Computed values

PBEsol on HSE06 geometries predicts that substitutional Li on the Ga site neighboring substitutional Zn on the Ga site in wurtzite gallium mononitride (charge -1, spin 1, about Cs symmetry, nucleus: Ga with 4 N at 1.92 to 1.95 Å, 1.95 Å from the atom with the most spin) has a ⁶⁹Ga quadrupole coupling constant of 8.08 MHz and a site spin magnetisation (Voronoi-cell integration) of 0.000 electrons.